Calculated properties

MACE-MPA-0 (machine-learned potential) predicts that YZrGe (P4/nmm) has a formation energy of -0.73 eV per atom.
MACE-MPA-0 (machine-learned potential) gives MgZn2O3 (#119) a formation energy of -1.96 eV per atom.
DFT-r2SCAN predicts that Au7Mn2 (#162) (remark: not the ground state) has a formation energy of -0.12 eV per atom.
SevenNet-l3i5 (machine-learned potential) predicts that CdSnGeO5 (#15) has a formation energy of -1.52 eV per atom.
DFT-HSE06 predicts that NaCrHfTe4 (#8) (spins ferromagnetic) (remark: doubtful: it includes the strain energy of another functional's geometry) has a formation energy of -0.86 eV per atom.
PET-OMat-S (machine-learned potential) predicts that Ca3Ag2In (#123) has a formation energy of -0.38 eV per atom.
vdW-DF-C09 predicts that CrFCl2 (#71) has a formation energy of -1.94 eV per atom.
vdW-DF2 predicts that BaPtZnGa2 (#119) has a formation energy of -0.60 eV per atom.
SevenNet-0 (machine-learned potential) gives Mn2Fe4SiGe (P4/mmm) a formation energy of -0.29 eV per atom.
DFT-r2SCAN gives CrTa4NbSi6 (#10) a formation energy of -0.02 eV per atom.
DFT-PBEsol gives CsMoSeO6 (#149) a formation energy of -1.51 eV per atom.
SCAN gives NaTi2Cl6 (#162) (remark: doubtful: it includes the strain energy of another functional's geometry) a formation energy of -1.94 eV per atom.
optB88-vdW predicts that Mo3S5Te (#156) (remark: doubtful: it includes the strain energy of another functional's geometry) has a formation energy of -0.71 eV per atom.
OFR2 predicts that WRu3FeSi5 (P4mm) (remark: doubtful: it includes the strain energy of another functional's geometry) has a formation energy of -0.37 eV per atom.
r2SCAN+rVV10+SOC gives La2Au6Al (#164) a formation energy of -0.72 eV per atom.
BEEF-vdW predicts that WP (#141) (remark: doubtful: it includes the strain energy of another functional's geometry) has a formation energy of 0.01 eV per atom.